At the LAK on r²SCAN geometries level, a Zn atom (bonded to 4 O; to 5 O without the defect; 3.73 Å from the defect) at interstitial H (charge -1; as H on metal; nearest metals Zn at 1.6 Å, Zn at 1.6 Å, Ga at 3.0 Å, Zn at 3.5 Å and Zn at 3.6 Å) in amorphous GaZnO_x (Ga/Zn = 1/2) (remark: such values missed their lab check; a learned potential made the glass; usually not the lowest form at this charge; includes a lasting rearrangement of the glass) shows a QCC C_Q for Zn-67 of -17.8 MHz.
According to r2SCAN meta-GGA, a Zn atom (bonded to 4 O; 3.27 Å from the defect) at interstitial H (charge -1; as a hydroxyl; nearest metals Zn at 2.2 Å, Zn at 2.2 Å, Zn at 2.6 Å, In at 2.7 Å and In at 2.9 Å) in amorphous InZnO_x (In/Zn = 1/2) (remark: such values missed their lab check; a learned potential made the glass; it may ionize in a larger cell; metals trap two of the electrons, and in HSE06 such forms are almost never as stable as charge +1) has a QCC C_Q for Zn-67 of 17.1 MHz and a quadrupolar asymmetry parameter η_Q of 0.56.
At the r2SCAN meta-GGA level, a Zn atom (bonded to 4 O; 3.27 Å from the defect) at an O vacancy holding two H (charge 0; as two H on metals; the missing O was bonded to 2 In and 2 Zn; nearest metals Zn at 2.1 Å, Zn at 2.1 Å, In at 2.2 Å, In at 2.8 Å and Zn at 3.2 Å) in amorphous InZnO_x (In/Zn = 1/5) (remark: such values missed their lab check; a learned potential made the glass) shows a QCC C_Q for Zn-67 of 19.3 MHz and a quadrupolar asymmetry parameter η_Q of 0.81.
At the r2SCAN meta-GGA level, a Zn atom (bonded to 4 O at 1.92 to 2.04 Å) (the higher in coupling of 2 such) in amorphous In-Zn oxide (In:Zn = 1:3) (defect-free, quenched sample 7) (remark: such values missed their lab check; a learned potential made the glass) shows a QCC C_Q for Zn-67 of -18.4 MHz and a quadrupolar asymmetry parameter η_Q of 0.82.